Computed values

Formula & Case & Functional & Remark & Shortest Mg–Cu interatomic distance [angstrom] & Bader charge on the magnesium solute [e] & Additional expansion perpendicular to the boundary plane vs. the clean boundary [angstrom] \\
\hline
Mg at the grain boundary of a Σ7 (321)[$\bar{1}$11] symmetric tilt bicrystal of fcc Cu & Cu-site substitution, solute areal density 4.18 nm⁻² & r2SCAN & the solute changed the boundary's structure & 2.62 & 1.60 & 0.17 \\